Computed values

sodium lithium fluoride (Na2LiF3) (#164), neutral V(Na), 24-atom cell, chemical potentials of the pure elements by SevenNet-0 (machine-learned potential) => formation energy 5.3 eV
Y3ScIn2N6 (Pmmm), neutral N vacancy (next to 4 In and 2 Y), 24-atom cell, from the pure elements by r2SCAN meta-GGA => formation energy 1.7 eV
indium gallium arsenide (In2GaAs3) (#119), neutral V(Ga), 30-atom cell, chemical potentials of the pure elements by GGA-PBEsol => formation energy 3.2 eV
MgZnSi2O6 (R3) by PBE+D3 => formation energy from the elements -2.6 eV per atom